Simulation summary

Within HSE, a Zr atom (bonded to 6 O at 2.04 to 2.24 Å; 3.6 Å from the defect's centre; 3.6 Å into the amorphous ZrO2 from the interface) at an O vacancy (charge 0; 4.2 Å into the amorphous ZrO2 from the interface) in a stack of ZrO2 on Al2O3 (both amorphous) (remark: one small model of the interface; includes a wider rearrangement of the stack) is found to have a ground-state IAO charge of Zr of 1.58 e.